Simulation summary

| formula | symmetry | method | result |
|---|---|---|---|
| Se₄Sn₃ | R3̄m, rhombohedral | optB86b-vdW | volumetric mass density 5.98 g/cm^3; E_compound − E_competing phases 12 meV/atom; electronic density of states at the Fermi level N(EF) 0.48 per eV per atom |
| As₃Mg₂PSn₂ | C2, monoclinic | DFT-r2SCAN | volumetric mass density 4.17 g/cm^3; E_compound − E_competing phases 2 meV/atom; atomization energy per atom 3.16 eV per atom |
| trirutile NiO₆Sb₂ | - | r2SCAN+U | volumetric mass density 6.58 g/cm^3; E_compound − E_competing phases -163 meV/atom |
| CaHg(CO3)2 | R-3 | DFT-r2SCAN | volumetric mass density 4.88 g/cm^3; E_compound − E_competing phases -4 meV/atom; atomization energy per atom 5.19 eV per atom |
| AlBiSn | I4mm, tetragonal | r2SCAN+rVV10 | volumetric mass density 7.50 g/cm^3; E_compound − E_competing phases 231 meV/atom; atomization energy per atom 3.02 eV per atom; electronic density of states at the Fermi level N(EF) 0.43 per eV per atom |
| Au₂Mg₇Sn | R3̄m, rhombohedral | DFT-r2SCAN | volumetric mass density 5.48 g/cm^3; E_compound − E_competing phases 157 meV/atom; atomization energy per atom 2.46 eV per atom; electronic density of states at the Fermi level N(EF) 0.28 per eV per atom |
| Ca₂Cu₃Si₅ | Pm, monoclinic | DFT-r2SCAN | volumetric mass density 4.17 g/cm^3; E_compound − E_competing phases 62 meV/atom; atomization energy per atom 4.26 eV per atom; electronic density of states at the Fermi level N(EF) 0.27 per eV per atom |
| As₇Ge₄InRb₂ | Cm, monoclinic | r2SCAN+rVV10 | volumetric mass density 4.43 g/cm^3; E_compound − E_competing phases 139 meV/atom; atomization energy per atom 3.15 eV per atom; electronic density of states at the Fermi level N(EF) 0.12 per eV per atom |